Crystal  System  Functional  Remark  Result
amorphous Al2O3 with 7.2 OH/nm²  MoO2Cl2 adsorbed on a full inhibitor layer of hexafluoroacetylacetone (enol) (bound by Hhfac + OH* → C5HO2F6* + H2O; 2.7 per nm²), 1.11 nm² supercell, gas pressure 10 Pa  transition-state theory on HSE06-D3(BJ)//r2SCAN+rVV10  not checked against measurements; one patch of a glass that a learned potential made; the slab has a lower form; with estimated vibrations  log10 of the equilibrium fractional coverage by the intact molecule, ignoring reactions (400 °C) -10.0
bare W(110)  butyltrihydroxysilane adsorbed, 1.13 nm² cell, gas at 10 Pa  transition-state theory on rev-vdW-DF2//r2SCAN+rVV10  this method missed its lab check on desorption; the adsorbed molecule has a nearly broken bond  log10 of the equilibrium fractional coverage by the intact molecule, ignoring reactions (250 °C) -0.1